Q: What does transition-state theory on rev-vdW-DF2//r²SCAN+rVV10 (no better than guessing on published processes) give for the initial uptake of MoCl5 after the inhibitor acetylacetone (enol) (100 Pa; a layer with a one-molecule gap in each cell wherever it stays) on uncovered W(110) vs. NH₂/NH-terminated amorphous Si₃N₄ (4.3 and 4.3 per nm² respectively) (precursor gas at 10 Pa) (remark: this method missed its lab check on sticking probabilities; first steps on ideal surfaces, not a film's selectivity; one patch of a glass that a learned potential made; the limits are for a further step that takes 1 s or no time; the slab has a lower form; this approach missed its lab check on selectivity; uptake on Si3N4 may be too high; uptake on W(110) may be too high)?
A: The log10 uptake-rate ratio, W(110) over Si₃N₄, at 550 °C (lower bound) is 0.4 and the upper limit of the log10 uptake-rate ratio W(110)/Si₃N₄ at 550 °C is 1.4.